With r2SCAN+rVV10, we obtain for the etch step (*Ge)GeF3 + Br(g) → *Ge• + GeBrF3(g) (Br• breaking the last Ge-Ge back bond; once the site has reacted with 2 F2) on Ge(100)-(2×1), with one F on each dimer atom (1.28 nm² cell) (remark: its electronic state is in doubt; the saddle covers only a later part of the step) a Ge-Br distance at the transition state (a bond that the reaction forms) of 2.26 Å, a Ge-Ge distance at the transition state (a bond that the reaction breaks) of 3.20 Å and a lower bound on the transition state's imaginary frequency of 84 cm-1.